| Formula | Symmetry | Case | Theory | Remark | Result |
|---|---|---|---|---|---|
| TiCl$_{4}$ adsorbed on Al-terminated γ-TiAl(110) | - | - | rev-vdW-DF2 | this method missed its lab check | energy of adsorption (negative = exothermic) -2.45 eV; E$_{f}$ [reference phases: Ti(s), HCl(g), H$_{2}$(g)] -7.25 eV |
| (0001) face of beta-Si$_{3}$N$_{4}$ carrying 6.0 NH$_{2}$ and 6.0 NH groups per square nanometer | - | etch step (*N)2(*NH)Si(OH) + HF(g) + H2O(g) → (*N)2SiF(OH)···*NH2 + H2O(g) (HF adding across the Si-N back bond (to *NH), with H2O as the proton's relay), lateral cell size: 1.50 nm² | transition-state theory on HSE06-D3(BJ)//r2SCAN+rVV10 with a CCSD(T) cluster correction | r2SCAN+rVV10 missed its lab check on barriers; the products lie above the transition state | log₁₀ of the surface reaction rate constant k (s⁻¹) from the adsorbed state at 25 °C -11.0; log₁₀ of the surface reaction rate constant k (s⁻¹) from the adsorbed state at 250 °C -1.2; log₁₀ of the surface reaction rate constant k (s⁻¹) from the adsorbed state at 600 °C 4.0 |
| gaseous TeO | - | name: tellurium monoxide | CCSD(T)//ωB97X-D3(BJ) | - | adiabatic electron affinity (AEA) 1.69 eV |
| cubic BAs | F-43m | Cu on B's site, charge -2 | r²SCAN | - | radial distance R of the 4 nearest As atoms from Cu 2.21 angstrom; longitudinal force constant Φ$_{L}$(Cu–As) for the 4 As atoms nearest to Cu 9.8 eV/Å² |
| Al(CH$_{3}$)Cl$_{2}$/W(110) | - | - | detailed balance with unit sticking on rev-vdW-DF2 | this method missed its lab check on binding energies; some starts fell apart, so it may be short-lived | log10(k$_{des}$/s⁻¹) at 200 °C -7.6; log10(k$_{des}$/s⁻¹) at 300 °C -3.3; log10(k$_{des}$/s⁻¹) at 400 °C -0.4 |
| Ru(0001)-(2×2) with 0.25 ML of O in hcp sites | - | C atom (in CH3Al; bonded to 3 H and Al) of reacted AlHMe2 (split into CH4Al (on O and Ru) and CH3 (on Ru)), adsorbate coverage of 0.99 per nm² | PBEsol ΔSCF on r2SCAN+rVV10 geometries | not checked against measurements; other products may be lower; the hole is probably overscreened in this small cell | core-level C 1s binding-energy shift (relative to C bonded to 3 H and Al in gaseous AlHMe2, after adding the adsorbate-free surface's work function) -0.62 eV |
| OH-terminated amorphous SiO$_{2}$ (4.1 OH nm⁻²) | - | SiH4 adsorbed, 1.45 nm² periodic slab model | transition-state theory on HSE06-D3(BJ)//r2SCAN+rVV10 | not checked against measurements; one patch of a glass that a learned potential made; the slab has a lower form | activation energy of non-dissociative desorption at 250 °C (Arrhenius) 0.30 eV; base-10 logarithm of the rate constant for desorption of the intact molecule in s⁻¹ at 150 °C 10.6; base-10 logarithm of the rate constant for desorption of the intact molecule in s⁻¹ at 250 °C 11.3; base-10 logarithm of the rate constant for desorption of the intact molecule in s⁻¹ at 350 °C 11.7; base-10 logarithm of the rate constant for desorption of the intact molecule in s⁻¹ at 450 °C 12.0 |
| Si$_{2}$Cl$_{6}$ adsorbed on Cl-terminated Ge(100)-(2×1) with one Cl per dimer atom | - | coverage 0.78 × 10¹⁴ cm⁻², molecular state | r2SCAN+rVV10 | not checked against measurements | adsorption energy, defined as E(adsorbate/surface) − E(surface) − E(free adsorbate) -0.39 eV |
| GaN(0001), with NH2 on three in four of the top Ga atoms and NH3 on the rest | - | band of the torsion of NH2 bonded to Ga (the highest in wavenumber of 4 such; one mode per cell), 1.0 nm² cell | r2SCAN+rVV10 | the slab has an unscreened polarization field | relative weight of the specified vibration in the band 76 % |
| the gas-phase reaction AsH2I → AsH + HI | - | - | PBE0-D3(BJ) | not checked against measurements | ΔH(298 K) of reaction 203.9 kJ mol⁻¹; ΔrS(298 K, 1 bar) 126 J/(mol K) |
| OH-terminated amorphous TiO$_{2}$ (4.1 OH nm⁻²) | - | MoCl5 adsorbed on a full inhibitor layer of butanethiol (bound by BuSH + OH* → C4H9S* + H2O; 2.7 per nm²), cell footprint 1.46 nm², gas pressure set to 10 Pa | transition-state theory on rev-vdW-DF2//r2SCAN+rVV10 | not checked against measurements; one patch of a glass that a learned potential made; with estimated vibrations | log10 of the equilibrium fractional coverage of the molecular (non-dissociated) precursor state at 400 °C, ignoring its reactions -4.3 |
| Zn$_{0.67}$Mg$_{0.33}$O (wurtzite), Ce content 4.17% of cation sites, compensating cation vacancies 4.17% of cation sites | - | 0 GPa, Zn$_{28}$Mg$_{16}$Ce$_{2}$O$_{48}$ quasirandom supercell, single configuration, one polar domain | HSE06 | not checked against measurements | elastic modulus C11 177 GPa; elastic modulus C12 100 GPa; elastic modulus C13 87 GPa; elastic modulus C33 149 GPa; elastic modulus C44 46 GPa |